First-principles data

Formula  Case  Theory  Remark  Result
H-terminated Si(001)-(2×1)  band of the Si-H stretch of SiH2 bonded to two Si (the lower in wavenumber of 2 such; one mode per cell) at the reacting site before the step H* + H* → H2(g) (with one atom from each of two neighbouring top atoms that aren't dimerised (SiH-H and GeH-H); each site atom also has an outer H), simulation cell of 2.4 nm²  DFT (PBEsol)  -  average bond length for the stretching mode 1.509 Å
amorphous SiO$_{2}$ surface carrying 4.1 × 10¹⁴ OH/cm²  band of the O-C stretch of CH3 bonded to O (mixed with the bend of OH bonded to Si; skeletal bend at Si bonded to C and three O; 2 modes per cell) at the reacting site after the step O-H* + Si(nPr)(OMe)3 → O-Si(nPr)(OMe)2* + MeOH, simulation cell of 1.5 nm²  r2SCAN+rVV10  one small patch, and a learned potential made the glass; the product may have lower forms  average bond length for the stretching mode 1.437 Å; interatomic force constant along the bond axis, from the Cartesian Hessian 19.6 eV/Å²; band composition (share of the assigned motion) 27 %